Simulation summary

Crystal, Symmetry, Case, Theory, Remark, ⁶⁹Ga A-tensor eigenvalue of least magnitude [MHz], ⁶⁹Ga principal hyperfine coupling constant (second largest in magnitude) [MHz], ⁶⁹Ga principal hyperfine coupling constant (largest in magnitude) [MHz]
wurtzite GaN, P63mc, "Ca on Ga's site next to Cd on Ga's site, charge -1, spin 1/2, about Cs symmetry, nucleus: Ga with 4 N at 1.94 to 1.96 Å, 3.34 Å from the atom with the most spin", HSE, the isotropic part lacks core polarization, -6.47, -7.66, -8.08